{"formula": "NiSbO(PO4)", "sg": "P21/c", "xc": "r²SCAN+U+rVV10", "density [g/cm³]": 5.00, "energy above competing phases [meV/atom]": 7}
{"formula": "TaFeAl2", "sg": "Pmm2, no. 25", "xc": "r²SCAN", "largest atomic moment [μB]": 0.97, "magnetisation [T]": 0.00, "size of the spin polarisation at Fermi level [%]": 10}